Calculated properties

Compound, Space group, Method, Result, experiment
InPb, "R3̄m, No. 166", r2SCAN, "phonon-limited resistivity at room temperature along the most conductive direction (r2SCAN) 23.60 μΩ-cm; r2SCAN electrical resistivity anisotropy ratio (max/min) 1.12; electrical resistivity due to phonon scattering at 77 K, calculated with Ziman's formula and the r2SCAN functional 5.98 μΩ-cm; temperature coefficient of the phonon-limited resistivity at room temperature in r2SCAN 0.336 % per K; Drude momentum relaxation time at room temperature calculated with r²SCAN 2.8 fs; intraband plasma energy at the r2SCAN level 8.41 eV", -
olivine NaYGeO₄, -, r2SCAN, εs 8, -
NaNbTe₂, "P6₃/mmc, No. 194", "PET-MAD, quasi-harmonic to first order (on a structure that the potential relaxed and DFT didn't)", "MLIP-predicted CLTE at room temperature, averaged over the three axes 13.0 ppm/K; Grüneisen parameter γ at room temperature (MLIP) 1.18; αa(300 K) from a machine-learned interatomic potential 6.4 ppm/K; linear thermal expansivity parallel to b at room temperature (machine-learned force field) 6.4 ppm/K; linear thermal expansion coefficient αc at room temperature calculated with a machine learning interatomic potential 26.4 ppm/K", -
NaMo₂SbO₈, "C2, No. 5", r2SCAN, net magnetization 0.0 μB per atom, -
TiP, Fm-3m, PBEsol, net magnetization 0.0 μB per atom, -
NaBaCu₂As₂, "P3̄m1, No. 164", r2SCAN+rVV10, formation energy per atom -0.6 eV per atom, -
K2NbO3(OH), Pc, "r2SCAN, harmonic", "lowest zone-center optical phonon frequency from r2SCAN (imaginary modes shown as negative) 35 cm^-1; maximum Γ-point phonon frequency ω_max (r²SCAN, no non-analytic term correction) 3762 cm^-1; lowest cell-doubling phonon frequency (r2SCAN, negative if imaginary) 23 cm^-1; r2SCAN imaginary soft-mode frequency (most negative value, 0 if none) 0 cm^-1; r²SCAN maximum phonon frequency ω_max 3762 cm^-1; avg. phonon freq. (DFT, r2SCAN) 462 cm^-1", -
ThIr3P, I4mm, r2SCAN, formation energy per atom -1.0 eV per atom, -
CaYAlO4, I4mm, DD-r2SCANH with spin-orbit coupling, calculated band-gap energy 6.3 eV, -
MgHfCr₄Ga₂, "P4/mmm, No. 123", r2SCAN+rVV10, maximum eigenvalue of the hole effective-mass tensor 1.03 mₑ; VB1–VB2 splitting at the VBM 0.03 eV; minimum interband spacing to the next-higher band over near-edge electron states 0.09 eV; minimum splitting between the top two valence bands near the VBM 0.00 eV, -
TiNbC₂, "P6₃/mmc, No. 194", PBEsol, volume per atom 10 Å3/atom, -
Na5InO4, Pmmn, r2SCAN, calculated Eg (direct) 2.35 eV, -
MoO₃·2H₂O, "C2/m, No. 12", r2SCAN+rVV10, crystallographic density Dx 2.86 g cm⁻³; decomposition energy ΔEd (compound minus competing phases) 19 meV per atom; cohesive energy Ec 4.42 eV per atom, H2MoO4(H2O) (P21/c): density 3.124 g/cm³ (288 K)
Ca(SCN)₂ (calcium thiocyanate), "C2/c, No. 15", r2SCAN, net magnetization 0.0 μB per atom, -
CaAlSiN3, Cc, r2SCAN, volume per atom 12 Å3/atom, -
RbLiCl₂, "Cmcm, No. 63", HSE06, calculated band-gap energy 6.6 eV, -